Calculated properties

crystal; space group; system; theory; remark; result
InGaZnO4; No. 10; Al on the Ga site, Ga and Zn ordered in rows, charge 0; DFT-r2SCAN; -; "Zn Bader charge averaged over 4 atoms located 3.3 Å from the center of the defect 1.33 e; Bader effective charge of an individual In atom at a distance of 3.6 Å from the defect center 1.94 e; O Bader charge averaged over 2 atoms located 3.9 Å from the center of the defect -1.30 e"
an isolated pair of neutral Rb and Hg atoms; -; lowest electronic state found, classical scattering by the repulsive part of the potential, by centre-of-mass energy; scalar-relativistic MP2; not checked against measurements; "transport cross section at 100 eV 5.41 Å²; transport cross section at 300 eV 3.44 Å²; transport cross section at 1000 eV 1.97 Å²; transport cross section at 3000 eV 1.08 Å²"
HfI4 on the bare Ta-terminated θ-TaN(0001) surface; -; coverage 1.12 per nm², intact; r²SCAN+rVV10; "partly dissociated, with a bond stretched by over 18%; the surface is metastable, as it has a lower form"; "Q_Bader(adsorbate), net -1.58 e; Φ(with adsorbate) − Φ(without adsorbate) -1.83 eV"
Al(N(CH3)2)2F adsorbed on Al-terminated γ-TiAl(110); -; -; detailed balance with unit sticking on optB88-vdW//rev-vdW-DF2; the same calculation in rev-vdW-DF2 missed its lab check on binding energies; "log10 of the thermal desorption rate constant k_des in s⁻¹ at 200 °C -10.7; log10 of the thermal desorption rate constant k_des in s⁻¹ at 300 °C -5.4; log10 of the thermal desorption rate constant k_des in s⁻¹ at 400 °C -1.7"
otherwise H-covered Si(001)-2×1; -; reaction PH3(g) → PH2* + H* (dissociative adsorption) at the two atoms of one dimer (bare Si and bare Si), 2.36 nm² cell; transition-state theory on r²SCAN+rVV10; this method missed its lab check on barriers; "common logarithm of the barrier-crossing frequency per free site, in s⁻¹, from the gas at 1 Torr and 800 °C 4.6; common logarithm of the barrier-crossing frequency per free site, in s⁻¹, from the gas at 1 Torr and 1000 °C 4.3; log k (base 10, s⁻¹) referenced to the adsorbed state, T = 400 °C 8.7; log k (base 10, s⁻¹) referenced to the adsorbed state, T = 600 °C 9.6; log k (base 10, s⁻¹) referenced to the adsorbed state, T = 800 °C 10.1; log k (base 10, s⁻¹) referenced to the adsorbed state, T = 1000 °C 10.5"
amorphous In-Ga-O with In:Ga = 1:1; -; Ga atom (bonded to 4 O at 1.80 to 1.91 Å) (the lower in coupling of 2 such), defect-free, quenched sample 1; r²SCAN with semicore states; "such values missed their lab check; a learned potential made the glass"; ⁷¹Ga C_Q -21.0 MHz
the 180° domain wall on (100) in polar orthorhombic (Pca21) ZrO2; -; with the tetragonal pattern kept and the polar layers in register, at +2% biaxial strain across the polar axis; r²SCAN+rVV10; not checked against measurements; "DW energy 166.1 mJ/m²; E_b for whole-wall migration by one step, oxygen staying within its cation tetrahedron 74.2 mJ/m²; difference in polarization between the two sides of the wall, O staying in its cation tetrahedron 91.0 μC/cm²; lattice expansion perpendicular to the wall plane 6 pm"
the gas-phase dissociative ionization e⁻ + MoBr(CO)2 → MoBr(CO)⁺ + CO + 2 e⁻; -; -; PBE0-D3(BJ)//ωB97X-D3(BJ); "not checked against measurements; a ground state's spin is unsure"; E_th (thermochemical, 0 K) 9.45 eV
aqueous [Cr(OH)(H2O)5]²⁺; -; octahedral, quartet; B3LYP-D4/C-PCM with no outer waters; -; "d(O–H) of the most positively charged hydrogen 0.974 angstrom; zero-point vibrational energy 363.7 kJ mol⁻¹; coordination number of chromium 6"
gas-phase reaction AlCl2(NEtMe) → AlHCl2 + MeN=CHMe; -; -; transition-state theory on ωB97M-V//PBE0-D3(BJ); "not checked against measurements; the saddle lies below the separated products"; "log10 of the high-pressure-limit rate constant in s⁻¹ at 200 °C -3.3; log10 of the high-pressure-limit rate constant in s⁻¹ at 300 °C -0.4; log10 of the high-pressure-limit rate constant in s⁻¹ at 400 °C 1.6"
2H-MoS2; No. 194; Y on the Mo site; G0W0 from r²SCAN + r²SCAN+rVV10 relaxation energies; "less sure for a partly filled d or f shell; the carriers may be the host's own; a doubtful quasiparticle; not converged with the cell's size; not checked against measurements"; acceptor level (0/1−) above E_v 0.17 eV
intermediate of the gas-phase ligand exchange Ru(dmpd)2 + AlH3 → RuH(dmpd) + AlH2(dmpd); -; "singlet, with both the old and the new bonds; dmpd: 2,4-dimethylpentadienyl"; ωB97X-D3(BJ); -; "r(Ru–C) of the scissile bond 2.15 angstrom; Mayer bond order of the Ru–C bond broken in the reaction 2.05; r(Al–H) of the scissile bond 1.74 angstrom; Mayer bond order of the Al–H bond broken in the reaction 0.35; r(Ru–H) for the bond made in the reaction 1.63 angstrom; Mayer bond order of the new Ru–H bond made by the reaction 0.56"
SiMe3F adsorbed on α-cristobalite SiO2(101) with 2.4 OSiMe3 and 2.4 OH per nm²; -; coverage 0.61 per nm², intact; r²SCAN+rVV10; "not checked against measurements; distant slab atoms move, so it may depend on the cell's size; one of several forms of this termination"; electronic adsorption energy ΔE_ads, exothermic negative -0.44 eV
the hcp Ru(0001) / bcc Mo(110) junction; -; the lowest in energy of 3 small samples, listed from the bottom up, matched at 15:14 surface cells, strained by up to 1.4%, each crystal's close-packed rows turned from the last one's by 11°, with about 25% of the atoms exchanged at random between the two interfacial planes; DFT-r2SCAN; "this method missed its lab check; the mixing is imposed, and needn't be stable"; adhesion energy of Mo on Ru, including the unmixing energy 4.96 J/m2
amorphous Al2O3 with 7.2 OH per 100 Å² of surface; -; inhibitor layer of chlorotrimethylsilane (bound by SiMe3Cl + H* → SiC3H9* + HCl), 1.11 nm² cell; rev-vdW-DF2//r²SCAN+rVV10; "r2SCAN+rVV10 missed its lab check on layers' densities and losses; one patch of a glass that a learned potential made; the slab has a lower form"; saturation coverage θ_sat (filled until no sites remain or further molecules gain over 0.5 eV less than the first) 2.7 molecules per nm²
reaction TaI2* + H* → TaI* + HI* on Si-terminated TaSi2(10-12); -; -; harmonic transition-state theory on rev-vdW-DF2; "this method missed its lab check on barriers; the surface itself rearranges"; "log10 of the forward rate constant in s⁻¹ at 200 °C, per site at unit coverages -3.8; log10 of the forward rate constant in s⁻¹ at 300 °C, per site at unit coverages -0.8; log10 of the forward rate constant in s⁻¹ at 400 °C, per site at unit coverages 1.3"
Th at the coincidence interface of Ir(111) with N-terminated TiN(111); -; substituting for Ir 0.8 Å from the interface plane, one solute atom per 1.02 nm², matched at 16:13 surface cells, rotated by 13.9°, TiN strained by 0.8% and 0.8%; DFT-r2SCAN; "not checked against measurements; an idealized interface, with no sites tried inside the TiN; the solute relaxes over 1 Å off that site"; ΔE_seg (bulk Ir substitutional reference, negative = exothermic segregation) -5.36 eV
gas-phase reaction Ca(OtBu)2 → Ca(OH)(OtBu) + Me2C=CH2; -; -; transition-state theory on PBE0-D3(BJ); not checked against measurements; "log10 of the high-pressure-limit rate constant in s⁻¹ at 200 °C -15.3; log10 of the high-pressure-limit rate constant in s⁻¹ at 300 °C -10.3; log10 of the high-pressure-limit rate constant in s⁻¹ at 400 °C -6.7"
stack of two identically oriented MoSe2 monolayers gliding from the AbA BcB to the AbA CaC arrangement; -; at -1% biaxial strain, sites lettered from the bottom, anions in capitals; DFT (LDA); the same calculation in r2SCAN+rVV10 missed its lab check; Frenkel–Kontorova soliton width for a shear wall 3.65 nm
wz-GaN:Be,Sn with 8.33% Be and 8.33% Sn as percentages of all cation sites; -; stress-free, one quasi-random Ga40Be4Sn4N48 cell; DFT-HSE06; this method missed its lab check; calculated band-gap energy (counting any defect levels) 2.64 eV
the gas-phase dissociative ionization e⁻ + IrCp(CO)(NCMe) → IrCp(NCMe) + CO⁺ + 2 e⁻; -; NCMe: acetonitrile; ωB97M-V//ωB97X-D3(BJ); not checked against measurements; E_th (thermochemical, 0 K) 16.86 eV
near-interfacial V_O in an amorphous SiO2/InGaZnO4 bilayer, both layers amorphous; -; 3.1 Å into the amorphous InGaZnO4 from interface 2; HISS; "one site in one model; a metastable level in HSE06; the glass itself may hold the carrier; the same calculation in HSE06 missed its lab check"; (+1/0) charge transition level above the a-InGaZnO4 VBM 2.82 eV
a bilayer of α-In2Se3-type Ga2Se3 (fourfold side down) on α-In2Se3-type Ga2Se3 (fourfold side up) in AcBbA BcCaB stacking; -; sites lettered from the bottom, anions in capitals; r²SCAN+rVV10; not checked against measurements; "interlayer spacing d (between the facing atomic planes) 3.297 angstrom; change in electrostatic potential from the bottom vacuum to the top vacuum -16.0 mV; rigid-layer shear mode frequency 12.0 cm^-1; interlayer breathing mode of rigid layers 22.2 cm^-1; site-averaged interlayer electrostatic potential difference φ_upper − φ_lower -17.3 mV; bottom-to-top interlayer electron transfer Δn 0.62 ×10¹² cm⁻²"
bare CoSi2(111), ending in a Si-Co-Si trilayer; -; "surface Si atom (bonded to 3 Co and 3 Si, and to N of the adsorbate; 0.1 Å below the adsorbate-free surface's top heavy atom) beside intact adsorbed N2H4, coverage 0.91 per nm²"; r²SCAN ΔSCF on r²SCAN+rVV10 geometries; its lab check passed, but had no case like this; "binding energy E_b of the silicon 2p3/2 level with respect to the Fermi energy after calibration to one experimental line 99.43 eV; Si 2p3/2 binding energy shift relative to the substrate peak 0.04 eV; Si 2p3/2 CLS in the initial-state approximation, relative to the substrate peak 0.04 eV; relaxation contribution to the Si 2p3/2 chemical shift with respect to the substrate peak 0.00 eV"
Co35Al65 as a non-crystalline solid; -; melt-quenched, atoms at rest; PBEsol + Kubo-Greenwood; "the same calculation in r2SCAN missed its lab check on glasses; a learned potential made the glass"; ρ_res 199 uOhm cm
reaction HfCl4(CO)(g) + e⁻ → HfCl4⁻(g) + CO(g); -; -; r²SCAN-D4//ωB97X-D3(BJ); not checked against measurements; E_th (thermochemical, 0 K) -0.84 eV
β-Si3N4(0001) surface with 6.0 NH2 groups and 6.0 NH groups per nm²; -; "etch step (*N)2(*NH)Ti(NH2) + HF(g) + H2O(g) → (*N)2(*NH)TiF + H2O(g) + NH3(g) (HF replacing NH2, with H2O as the proton's relay; Ti in place of the reacting Si atom), 1.50 nm² cell"; transition-state theory on HSE06-D3(BJ)//r²SCAN+rVV10 with a ωB97M-V cluster correction; r2SCAN+rVV10 missed its lab check on barriers; "decadic logarithm of the barrier-crossing rate constant in s⁻¹ from the adsorbed state at 25 °C 11.0; decadic logarithm of the barrier-crossing rate constant in s⁻¹ from the adsorbed state at 250 °C 11.7; decadic logarithm of the barrier-crossing rate constant in s⁻¹ from the adsorbed state at 600 °C 12.1"
C2H5⁺ + F + 2e⁻ channel in electron ionization of gaseous C2H5F; -; parent molecule: fluoroethane; CCSD(T)//ωB97X-D3(BJ); -; E_th (thermochemical, 0 K) 12.88 eV
Heusler LiIrGa2; -; -; DFT-PBEsol; not checked against measurements; Drude plasma frequency squared, (ħω_p,D)² 55.1 eV²
Ir(111) with 1.0 F per nm² on its terrace; -; etch step *IrF2 + *F → IrF3(g) (the Ir is an adatom, and takes F from the terrace), 1.02 nm² cell; rev-vdW-DF2//r²SCAN+rVV10; not checked against measurements; reaction energy to the adsorbed products, before desorption -0.31 eV
complex of a Ga vacancy and added H near the a-Al2O3/a-InGaZnO4 heterointerface; -; 2.2 Å into the amorphous InGaZnO4 from interface 1; HISS; "one site in one model; a metastable level in HSE06; the glass itself may hold the carrier; the passivant doesn't stay bonded at the defect; includes a wider rearrangement of the stack; its depth differs with its charge; the same calculation in HSE06 missed its lab check"; (+3/+2) charge transition level above the a-InGaZnO4 VBM 0.72 eV
the reaction CH3CH2CH2CH3* → CH3CH2CH2CH2* + H* on Mo/Si-terminated tetragonal MoSi2(110); -; -; optB88-vdW//rev-vdW-DF2; the same calculation in rev-vdW-DF2 missed its lab check; "activation energy from the adsorbed reactant 1.08 eV; E_TS − E(gas-phase reactant) 0.45 eV"